The reaction O-WCl4* + H2O → O-WCl3(OH)* + HCl (co-reactant's ligand exchange; following O-H* + WCl5 → O-WCl4* + HCl; the grafted W is bonded to one O of the surface) on hydroxylated alpha-Al2O3 (0001) surface with 15.3 bridging OH groups per square nanometre (1.37 nm² supercell) was studied in transition-state theory on ωB97M-V//r²SCAN+rVV10 (remark: r2SCAN+rVV10 missed its lab check on barriers), where its log10 of the number of barrier crossings per second per free site from the gas at 1 Torr, 100 °C equals -2.6, its log10 of the number of barrier crossings per second per free site from the gas at 1 Torr, 200 °C equals -1.7, its log10 of the number of barrier crossings per second per free site from the gas at 1 Torr, 300 °C equals -1.1, its log10 of the number of barrier crossings per second per free site from the gas at 1 Torr, 400 °C equals -0.6, its common logarithm of the rate constant in s⁻¹ for the adsorbed reactant to cross the barrier at 100 °C equals -0.6 and its common logarithm of the rate constant in s⁻¹ for the adsorbed reactant to cross the barrier at 200 °C equals 2.1.
Ir on the Sn site in rutile tin dioxide (charge +1, spin 1, about D2h symmetry, nucleus: Sn with 6 O at 2.05 to 2.15 Å, 3.73 Å from the atom with the most spin, mean of 4 alike) was studied in PBEsol on HSE06 geometries (remark: the isotropic part lacks core polarization), where its isotropic ¹¹⁹Sn hyperfine coupling constant A_iso equals -13.1 MHz and its anisotropic ¹¹⁹Sn hyperfine coupling constant b (A∥ = a + 2b) equals -1.99 MHz.